compound	system	theory	remark	result
bare (001) surface of C54-TiSi$_2$	surface Ti atom (bonded to 7 Si, and to O and C of the adsorbate; level with the adsorbate-free surface's top heavy atom) beside reacted Mo(CO)6 (split into C6MoO5 (on Si and Ti) and O (on Si and Ti)), coverage 0.64 × 10¹⁴ cm⁻²	RPBE ΔSCF on r2SCAN+rVV10 geometries	its lab check passed, but had no case like this; the thin slab distorts; the surface is metastable, as it has a lower form; its calibration, in a metal, may not carry over; other products may be lower	E$_B$(Ti 2p3/2) (E$_F$ = 0, calibrated to one experimental line) 454.02 eV
pristine titanium (0001) substrate	surface Ti atom (bonded to H and 9 Ti; 0.1 Å below the adsorbate-free surface's top heavy atom; one of 2 alike) beside reacted SiMe3Cl (split into C3H7Si (on Ti), 2 × H (on Ti) and Cl (on Ti)), coverage 0.84 × 10¹⁴ cm⁻²	r2SCAN ΔSCF on r2SCAN+rVV10 geometries	its lab check passed, but had no case like this; other products may be lower	E$_B$(Ti 2p3/2) (E$_F$ = 0, calibrated to one experimental line) 453.59 eV; titanium 2p3/2 core-electron binding energy shift (ΔCEBE) from the same level in the substrate -0.14 eV; initial-state contribution to the Ti 2p3/2 core-level shift relative to the substrate peak -0.01 eV; final-state term of ΔE$_B$(Ti 2p3/2) relative to the substrate peak -0.13 eV
hydroxylated anatase TiO$_2$(001) at a terminal OH coverage of 4.7 nm⁻²	surface Ti atom (bonded to 6 O; 1.5 Å below the adsorbate-free surface's top heavy atom) beside intact adsorbed SiCl4, coverage 0.78 × 10¹⁴ cm⁻²	HSE06 ΔSCF on r2SCAN+rVV10 geometries	its lab check passed, but had no case like this; the real surface's full reconstruction is left out; its calibration, in a metal, may not carry over; less sure, as electrons probably drifted into a level that the hole pulls down; less sure for a transition metal in a compound	Ti 2p3/2 binding energy (referenced to the vacuum level of the adsorbate-free surface, calibrated to one measured line) 463.65 eV